Calculated properties

r²SCAN gives the (311) facet of AgZrSc<sub>2</sub> (Fm-3m, no. 225) a surface energy per unit area of 1.30 J m⁻².
r²SCAN predicts that the (001) facet of Zr<sub>2</sub>HfC<sub>2</sub> (Fddd, no. 70) has a surface energy per unit area of 2.40 J m⁻².
r²SCAN gives the (010) surface of DyRhO3 (Pnma) (remark: may be polar) a surface energy per unit area of 2.17 J m⁻².
r2SCAN+rVV10 predicts that the (010) facet of C<sub>6</sub>ON<sub>4</sub> (P2<sub>1</sub>/c, no. 14) has a surface energy per unit area of 0.18 J m⁻².
r²SCAN gives the (011) surface of Mg3Al2Ge3 (Pnma) a surface energy per unit area of 0.73 J m⁻².
r²SCAN gives the (10-14) facet of Pd<sub>5</sub>CeAs (R-3, no. 148) a surface energy per unit area of 1.38 J m⁻².
r²SCAN gives the (100) facet of rock salt thorium monosulfide a surface energy per unit area of 0.95 J m⁻².
r²SCAN predicts that the (11-20) facet of ZrMgN<sub>2</sub> (P3m1, no. 156) has a surface energy per unit area of 1.94 J m⁻².